SiO2 on Si0.5Ge0.5(001) pseudomorphic to Si, Si dangling bond (backed by two Si and one Ge, a centre of the Pb family) near the interface, 0.9 Å into the Si0.5Ge0.5 from interface 1, total charge 0, reaction: Si• + HF → Si-F + H; r2SCAN+rVV10 + transition-state theory with a kT/h prefactor (remark: one path at one site in one model; the released atom ends up bonded, not free; an end point may not be fully relaxed; more than one step, with one saddle converged; not checked against measurements); log₁₀ of the forward reaction rate (s⁻¹) including zero-point energy at 125 °C -1.4; log₁₀ of the forward reaction rate (s⁻¹) including zero-point energy at 400 °C 4.7
a regular Si-O bond near the interface of SiO2 on the polar faces of 4H-SiC (model 3), 0.2 Å into the amorphous SiO2 from interface 1, the Si face, (0001), of 4H-SiC against SiO2, total charge 0, reaction: Si-O + H2 → Si-H + H-O; r2SCAN+rVV10 + transition-state theory with a kT/h prefactor (remark: one path at one site in one model; not checked against measurements); log₁₀ of the forward reaction rate (s⁻¹) including zero-point energy at 125 °C -13.7; log₁₀ of the forward reaction rate (s⁻¹) including zero-point energy at 400 °C -2.6; log10 of the reverse-reaction rate per second with zero-point vibrational energy correction, 125 °C -8.4; log10 of the reverse-reaction rate per second with zero-point vibrational energy correction, 400 °C 0.5
Si dangling bond (three O back bonds) near the SiO2/Si(001) interface (model 3), 3.6 Å into the amorphous SiO2 from interface 2, total charge 0, reaction: Si-H + HCl → Si-Cl + H2; HISS + transition-state theory with a kT/h prefactor (remark: one path at one site in one model; not checked against measurements); log₁₀ of the forward reaction rate (s⁻¹) including zero-point energy at 125 °C -9.5; log₁₀ of the forward reaction rate (s⁻¹) including zero-point energy at 400 °C -0.1; log10 of the reverse-reaction rate per second with zero-point vibrational energy correction, 125 °C -15.4; log10 of the reverse-reaction rate per second with zero-point vibrational energy correction, 400 °C -3.6
near-interface Si dangling bond with three Si back-bonds at Al2O3/Si(001), 0.5 Å into the Si from interface 2, the lower (001) face of Si against Al2O3, total charge 0, reaction: Si-H + H′2 → Si-H′ + HH′; r2SCAN+rVV10 + transition-state theory with a kT/h prefactor (remark: one path at one site in one model; the same calculation in HSE06 missed its lab check); log₁₀ of the forward reaction rate (s⁻¹) including zero-point energy at 125 °C -19.0; log₁₀ of the forward reaction rate (s⁻¹) including zero-point energy at 400 °C -5.7; log10 of the reverse-reaction rate per second with zero-point vibrational energy correction, 125 °C -17.5; log10 of the reverse-reaction rate per second with zero-point vibrational energy correction, 400 °C -4.8
O vacancy near the interface of HfO2/SiO2 on Si(001) (model 2), 2.6 Å into the amorphous SiO2 from interface 1, the upper (001) face of Si against SiO2, total charge 0, reaction: Si-Si + H2O → Si-OH + H-Si; HSE06 + transition-state theory with a kT/h prefactor (remark: one path at one site in one model; may include a change elsewhere in the stack; not checked against measurements); log₁₀ of the forward reaction rate (s⁻¹) including zero-point energy at 125 °C 1.5; log₁₀ of the forward reaction rate (s⁻¹) including zero-point energy at 400 °C 6.4; log10 of the reverse-reaction rate per second with zero-point vibrational energy correction, 125 °C -30.6; log10 of the reverse-reaction rate per second with zero-point vibrational energy correction, 400 °C -12.6
O vacancy near the interface between monoclinic HfO2(001) and amorphous SiO2, HfO2 on top, 5.9 Å into the monoclinic HfO2 from interface 2, total charge +1, reaction: H in the O vacancy → the vacancy + H on a nearby anion; HISS + transition-state theory with a kT/h prefactor (remark: one path at one site in one model; not checked against measurements); log₁₀ of the forward reaction rate (s⁻¹) including zero-point energy at 125 °C -30.9; log₁₀ of the forward reaction rate (s⁻¹) including zero-point energy at 400 °C -12.8
SiO2 on Si0.75Ge0.25(001) pseudomorphic to Si, Si dangling bond (backed by two Si and one Ge, a centre of the Pb family) near the interface, 0.9 Å into the Si0.75Ge0.25 from interface 1, total charge 0, reaction: Si-H + H2S → Si-SH + H2; HSE06 + transition-state theory with a kT/h prefactor (remark: one path at one site in one model; the reactants have a lower arrangement; not checked against measurements); log₁₀ of the forward reaction rate (s⁻¹) including zero-point energy at 125 °C -1.3; log₁₀ of the forward reaction rate (s⁻¹) including zero-point energy at 400 °C 4.7
Ge dangling bond back-bonded to two Ge and one O near the GeO2/Ge(001) interface, 0.9 Å into the Ge from interface 1, total charge 0, reaction: among the atoms of Ge-Cl + H2O, a step that breaks Ge-Cl and O-H and forms Ge-O, Ge-Cl, Ge-O and O-H; HISS + transition-state theory with a kT/h prefactor (remark: one path at one site in one model; a more direct path may be much lower; may include a change elsewhere in the stack; not checked against measurements); log₁₀ of the forward reaction rate (s⁻¹) including zero-point energy at 125 °C 4.0; log₁₀ of the forward reaction rate (s⁻¹) including zero-point energy at 400 °C 7.9; log10 of the reverse-reaction rate per second with zero-point vibrational energy correction, 125 °C 3.7; log10 of the reverse-reaction rate per second with zero-point vibrational energy correction, 400 °C 7.7
O vacancy in the near-interface region of amorphous SiO2 on a single MoS2 layer, 2.5 Å into the amorphous SiO2 from interface 1, total charge 0, reaction: Si-Si + HCl → Si-Cl + H-Si; HISS + transition-state theory with a kT/h prefactor (remark: one path at one site in one model; not checked against measurements); log₁₀ of the forward reaction rate (s⁻¹) including zero-point energy at 125 °C 0.8; log₁₀ of the forward reaction rate (s⁻¹) including zero-point energy at 400 °C 6.0; log10 of the reverse-reaction rate per second with zero-point vibrational energy correction, 125 °C -26.7; log10 of the reverse-reaction rate per second with zero-point vibrational energy correction, 400 °C -10.3